trigonal FrU(PO4)2 in P-3m1, no. 164 was studied in r2SCAN+U shifted to the HSE06 gap, where its refractive index at 589 nm (across c) equals 1.69 and its refractive index at 589 nm (along c) equals 1.71.

SrCa3Si2 in Pmc21 was studied in r2SCAN shifted to the HSE06 gap, where its refractive index at 589 nm (along a) equals 4.11, its refractive index at 589 nm (along b) equals 5.04 and its refractive index at 589 nm (along c) equals 4.69.

Within r2SCAN shifted to the HSE06 gap, Ra(IO3)2 in C2/c is found to have a refractive index at 589 nm (along b) of 1.83, a refractive index at 589 nm (at 16° from c) of 1.87 and a refractive index at 589 nm (at 55° from a) of 1.96.

Ag2Zn2Cl7 in C2/m was studied in r2SCAN+rVV10 shifted to the HSE06 gap, where its refractive index at 589 nm (along b) equals 1.32, its refractive index at 589 nm (at 54° from c) equals 1.61 and its refractive index at 589 nm (at 36° from a) equals 1.72.

Within r2SCAN+U shifted to the HSE06 gap, monoclinic NaGeWO5 in C2/c, no. 15 is found to have a refractive index at 589 nm (along c) of 1.52, a refractive index at 589 nm (perpendicular to the bc plane) of 2.14 and a refractive index at 589 nm (along b) of 2.18.

Within r2SCAN shifted to the HSE06 gap, triclinic Ga(SO4)F in P-1, no. 2 is found to have a refractive index at 589 nm (at 39° from c) of 1.62, a refractive index at 589 nm (at 15° from b) of 1.63 and a refractive index at 589 nm (at 34° from a) of 1.64.

orthorhombic Tl2TeOF4 in Cmcm, no. 63 was studied in r2SCAN+rVV10 shifted to the HSE06 gap, where its refractive index at 589 nm (along a) equals 1.96, its refractive index at 589 nm (along b) equals 1.96 and its refractive index at 589 nm (along c) equals 1.99.

Within r2SCAN+rVV10 shifted to the HSE06 gap, triclinic C3H20Cl2N2O5Pt in P-1, no. 2 is found to have a refractive index at 589 nm (at 52° from a) of 1.66, a refractive index at 589 nm (at 39° from c) of 1.68 and a refractive index at 589 nm (at 38° from a) of 1.75.

Within r2SCAN+rVV10 shifted to the HSE06 gap, orthorhombic InPS4 in C222_1, no. 20 is found to have a refractive index at 589 nm (along a) of 2.50, a refractive index at 589 nm (along b) of 2.59 and a refractive index at 589 nm (along c) of 2.58. Experimentally, InPS4 (I-4) has a refractive index of 2.3784 (at 577 nm, in the basal plane) and a refractive index of 2.4159 (at 643.8 nm, along c).

Within r2SCAN+U shifted to the HSE06 gap, KV(SO4)2 in R-3 is found to have a refractive index at 589 nm (across c) of 1.69 and a refractive index at 589 nm (along c) of 1.68.

Cs3NaHg2F8 in P-3m1 was studied in r2SCAN shifted to the HSE06 gap, where its refractive index at 589 nm (across c) equals 1.55 and its refractive index at 589 nm (along c) equals 1.61.

orthorhombic Tl4AtCl3 in Cmmm, no. 65 was studied in r2SCAN+rVV10 shifted to the HSE06 gap, where its refractive index at 589 nm (along a) equals 2.41, its refractive index at 589 nm (along b) equals 2.39 and its refractive index at 589 nm (along c) equals 2.40.

Within r2SCAN shifted to the HSE06 gap, monoclinic CsRb3Mg2Sn2 in Pm, no. 6 is found to have a refractive index at 589 nm (at 44° from a) of 3.65, a refractive index at 589 nm (at 29° from c) of 2.35 and a refractive index at 589 nm (along b) of 3.89.

Within r2SCAN+rVV10 shifted to the HSE06 gap, monoclinic Cs3Ta2S11 in P2_1/c, no. 14 is found to have a refractive index at 589 nm (at 42° from c) of 2.29, a refractive index at 589 nm (along b) of 2.37 and a refractive index at 589 nm (at 29° from a) of 2.45.

rhombohedral MnTi3Sn2(PO4)6 in R3, no. 146 was studied in r2SCAN+U shifted to the HSE06 gap, where its refractive index at 589 nm (across c) equals 1.91 and its refractive index at 589 nm (along c) equals 1.94.

tetragonal KYC8O8 in P4/mcc, no. 124 was studied in r2SCAN shifted to the HSE06 gap, where its refractive index at 589 nm (across c) equals 1.84 and its refractive index at 589 nm (along c) equals 2.10.